Q: What does r²SCAN+rVV10 give for Si0.5Ge0.5(100)-(2×1) with Cl-capped dimers (one Cl per dimer atom) and adsorbed CF4 (coverage 0.82 per nm², intact) (remark: one random arrangement of the alloy)?
A: The d_min(F_ads···Cl_surf), nonbonded is 3.21 Å and the maximum adsorption-induced C–F bond length change is -0.001 Å.

Q: What does DLPNO-CCSD(T)/CBS//B3LYP-D4 plus ωB97M-V/SMD solvation give for aqueous-phase Si–Br cleavage through HF attack on a Si(SiH3)3–Br cluster representing silicon after halogen etching (3 further explicit waters, etchant at 1 mol/L, associative path) (remark: this method missed its lab check; rough, as its top isn't a saddle)?
A: The ΔG‡ at 25 °C (maximum rise in G from the reactants or any prior minimum) is 50.6 kJ mol⁻¹ and the log10 of the per-bond transition state theory rate in s⁻¹ at 25 °C in 1 M etchant is 3.9.

Q: What does rev-vdW-DF2 give for bond scission in SiHBr3* yielding SiHBr2* + Br* on hexagonal MoSi2(10-11) terminated by Si atoms (remark: this method missed its lab check; the saddle is mainly another motion than the bond's breaking; further bonds break past the saddle)?
A: The activation energy from the adsorbed reactant is 0.30 eV and the transition-state energy referenced to the vapour-phase reactant is -0.22 eV.

Q: What does optB88-vdW//rev-vdW-DF2 give for CH2CH adsorbed on Si-terminated Mo3Si(110) (remark: the same calculation in rev-vdW-DF2 missed its lab check)?
A: The formation energy relative to CH4(g) and H2(g) is 1.78 eV.

Q: What does HISS give for an O dangling bond (backed by two Hf) near the interface of amorphous HfO2 on monolayer WS2 (1.2 Å into the amorphous HfO2 from interface 1) (remark: one site in one model; one charge is only metastable; the glass itself may hold the carrier; the same calculation in HSE06 missed its lab check)?
A: The thermodynamic charge transition level ε(+1/-1) relative to the valence band maximum of monolayer WS2 is -0.07 eV and the thermodynamic charge transition level ε(0/-1) relative to the valence band maximum of monolayer WS2 is -0.27 eV.

Q: What does PBEsol ΔSCF on r²SCAN+rVV10 geometries give for a C atom (bonded to H and 2 C, and to Ir of the surface; C-C 1.44 to 1.45 Å, C-surface Ir 2.34 Å) of intact adsorbed CoCp2 on uncovered (111) face of iridium (coverage 0.98 per nm²) (remark: not checked against measurements; partly dissociated, with a bond stretched by over 18%)?
A: The ΔBE(C 1s) vs. C bonded to 4 H in gas-phase CH4, after adding the work function Φ of the adsorbate-free surface is -0.84 eV.

Task: estimate the rev-vdW-DF2 result for H2O* + O* → 2 OH* on the Rh(211) surface (remark: not checked against measurements).
Answer: energy change of the surface reaction, each species adsorbed on its own -0.60 eV

Q: What does HISS give for Rh on Zn's site in wurtzite ZnO in P63mc (net spin 1 μB at charge +2 and 2 μB at charge +1) (remark: such values missed their lab check)?
A: The lattice relaxation energy in charge state +2, starting from the relaxed structure of charge state +1 is 1.07 eV, the dimensionless Huang–Rhys coupling constant S for the defect relaxing in charge state +2 from its charge +1 geometry is 26, the ħΩ (charge +2, +2/+1 configuration coordinate) is 37 meV, the lattice relaxation energy in charge state +1, starting from the relaxed structure of charge state +2 is 1.20 eV, the dimensionless Huang–Rhys coupling constant S for the defect relaxing in charge state +1 from its charge +2 geometry is 30 and the ħΩ (charge +1, +2/+1 configuration coordinate) is 37 meV.

Q: What does HSE06 + Boltzmann transport with a constant relaxation time give for Li2Sr3 in P42/mnm (r2SCAN structure) (remark: the same calculation in r2SCAN missed its lab check on Hall coefficients for a constant mean free path; the structure isn't fully relaxed; the mean Hall coefficient's sign depends on the scattering that is assumed)?
A: The ordinary RH at 295 K (H ∥ a, low-field limit, negative if electron-like) is 4.66 ×10⁻¹⁰ m³/C, the initial slope dρ_H/dB of the ordinary Hall resistivity at 295 K for B ∥ c (negative if electron-like) is -9.49 ×10⁻¹⁰ m³/C and the 295 K ordinary Hall coeff. (low field, avg. over directions, − for electrons, + for holes) is -0.058 ×10⁻¹⁰ m³/C.

Task: estimate the r²SCAN result for an O atom (bonded to 2 In and 2 Zn; 2.68 Å from the defect) at an O vacancy holding one H (charge +1; as H on metal; the missing O was bonded to 3 In and 1 Ga; nearest metals Ga at 1.9 Å, In at 2.3 Å, In at 2.4 Å, In at 2.5 Å and In at 3.0 Å) in low-density amorphous InGaZnO4 (5.53 g/cm³) (remark: such values missed their lab check; a learned potential made the glass).
Answer: ¹⁷O quadrupolar coupling constant C_Q -1.66 MHz and EFG tensor asymmetry 0.85

Task: estimate the optB88-vdW//rev-vdW-DF2 result for the reaction cyclo[CCHCHCHCH]* → cyclo[CCCHCHCH]* + H* on Al/Sc-terminated Al3Sc(111) precovered with 13.8 Al per nm² (1.16 nm² cell) (remark: not checked against measurements; the surface itself rearranges; an adsorbed state may be short-lived).
Answer: energy change of the surface reaction, each species adsorbed on its own 0.17 eV

Q: What does rev-vdW-DF2 give for the reaction Ru(acac)2* + H* → Ru(acac)* + Hacac* on Al-terminated RuAl(100) (Hacac: acetylacetone (enol), acac: acetylacetonate) (remark: this method puts whole depositions too far uphill)?
A: The energy change of the surface reaction, each species adsorbed on its own is 0.48 eV.

Task: estimate the PBEsol ΔSCF on r²SCAN+rVV10 geometries result for a Si atom (bonded to 2 Cl, and to 3 Cu of the surface) of intact adsorbed SiCl2 on uncovered (111) face of copper (coverage 1.14 per nm²) (remark: not checked against measurements; at best metastable, as a reacted form is lower).
Answer: ΔBE(Si 2p3/2) vs. Si bonded to 2 Cl in gas-phase SiCl2, after adding the work function Φ of the adsorbate-free surface -3.79 eV

Task: estimate the r²SCAN result for a Be–C defect pair (BeB–CN) in BN in F-43m (charge 0, C3v symmetry, atom: the defect's Be, with 3 N and 1 C as neighbours).
Answer: on-site force constant along the stiffest axis (all other atoms fixed) 28.4 eV/Å², on-site force constant along the intermediate principal axis (all other atoms fixed) 27.2 eV/Å² and self-force constant along the softest principal axis with the rest of the lattice frozen 9.08 eV/Å²

Task: estimate the LAK on r²SCAN geometries result for a Ga atom (bonded to 4 O; to 5 O without the defect; 2.30 Å from the defect) at an O vacancy (charge 0; the missing O was bonded to 1 In and 3 Ga; nearest metals In at 1.8 Å, Ga at 2.0 Å, Ga at 2.3 Å, Ga at 2.3 Å and Zn at 3.5 Å) in amorphous In-Ga-Zn oxide (In:Ga:Zn = 2:3:1) (remark: such values missed their lab check; a learned potential made the glass).
Answer: ⁷¹Ga quadrupolar coupling constant C_Q 18.3 MHz

Task: estimate the r²SCAN result for substitutional Se on the O site (SeO) in α-quartz SiO2 in P3_221 (net spin 1 μB at charge -1 and 0 μB at charge -2, in a metastable form at charge -1) (remark: one charge is never the lowest (negative U); such values missed their lab check).
Answer: lattice relaxation energy in charge state -1, starting from the relaxed structure of charge state -2 0.88 eV, dimensionless Huang–Rhys coupling constant S for the defect relaxing in charge state -1 from its charge -2 geometry 34, ħΩ (charge -1, -1/-2 configuration coordinate) 17 meV, lattice relaxation energy in charge state -2, starting from the relaxed structure of charge state -1 1.02 eV, dimensionless Huang–Rhys coupling constant S for the defect relaxing in charge state -2 from its charge -1 geometry 37 and ħΩ (charge -2, -1/-2 configuration coordinate) 20 meV

Task: estimate the r²SCAN+rVV10 result for SiMe2(NMe2)2 adsorbed on amorphous HfO2 with 6.7 OH per nm² (coverage 0.84 per nm², intact) (remark: one small patch, and a learned potential made the glass).
Answer: shortest N-Hf bond length between adsorbate and surface 2.66 Å, maximum adsorption-induced Si–N bond length change 0.090 Å, maximum adsorption-induced C–N bond length change 0.031 Å and maximum adsorption-induced Si–C bond length change -0.018 Å

Task: estimate the DD-r²SCAN result for a vacancy of C next to a vacancy of Si in 4H-SiC in P63mc (on the hexagonal site of C and the quasi-cubic site of Si, net spin 0 μB at charge -2 and 1 μB at charge -3) (remark: such barriers missed their lab check, and real ones can be far lower).
Answer: electron capture barrier Eb (classical, CCD, initial charge state q = -2) 0.01 eV and Eb (Marcus), electron capture, q = -2 0.01 eV

Task: estimate the LAK on r²SCAN geometries result for an In atom (bonded to 6 O; to 5 O without the defect; 3.40 Å from the defect) at an O vacancy (charge +2; the missing O was bonded to 3 In and 1 Zn; nearest metals In at 2.3 Å, In at 2.7 Å, Zn at 2.7 Å, In at 2.8 Å and In at 3.4 Å) in a-In–Ga–Zn–O with cation ratio In:Ga:Zn = 5:1:3 (remark: such values missed their lab check, which had only other elements; a learned potential made the glass; includes a lasting rearrangement of the glass).
Answer: ¹¹⁵In quadrupolar coupling constant C_Q -323 MHz

Q: What does rev-vdW-DF2 give for NiCp2 adsorbed on Ni/Si-terminated NiSi(111) (remark: this method missed its lab check)?
A: The adsorption energy, with more negative values meaning stronger binding is -1.91 eV and the reaction energy of formation from solid nickel, gaseous CH4 and gaseous H2 is 11.01 eV.

Q: What does scalar-relativistic r²SCAN give for an isolated pair of neutral Cu and Sb atoms (lowest electronic state found, the interaction energy over the bare nuclei's repulsion) (remark: not checked against measurements)?
A: The screening function Φ(R = 0.7 Å) is 0.0224, the screening function Φ(R = 0.8 Å) is 0.0157, the screening function Φ(R = 0.9 Å) is 0.0111, the screening function Φ(R = 1 Å) is 0.00760, the screening function Φ(R = 1.1 Å) is 0.00515 and the screening function Φ(R = 1.2 Å) is 0.00350.

Q: What does LDA give for wurtzite AlN co-doped with Zn (16.7% of cation sites) and Si (16.7% of cation sites) ((0001) film at 0% biaxial strain, one quasi-random Al32Zn8Si8N48 cell, single domain) (remark: not checked against measurements)?
A: The second-order elastic constant C11 is 379 GPa, the second-order elastic constant C12 is 141 GPa, the second-order elastic constant C13 is 112 GPa, the second-order elastic constant C33 is 383 GPa and the second-order elastic constant C44 is 105 GPa.

Task: estimate the B2GP-PLYP-D3(BJ)//ωB97X-D3(BJ) result for the gas-phase dissociative electron attachment e⁻ + SiH3(OPh) → SiH2(OPh)⁻ + H (remark: not checked against measurements).
Answer: Eth (thermochemical, 0 K) 2.25 eV

Q: What does transition-state theory on optB88-vdW//r²SCAN+rVV10 give for Mo(CO)6 adsorbed on a full inhibitor layer of 1-octanethiol (bound by OctSH → C8H17S* + ½ H2; 5.9 per nm²) on clean (110) facet of Mo (1.54 nm² cell) (remark: not checked against measurements; with estimated vibrations)?
A: The log10 of the molecular desorption rate constant in s⁻¹ at 150 °C is 11.9 and the log10 of the molecular desorption rate constant in s⁻¹ at 250 °C is 12.8.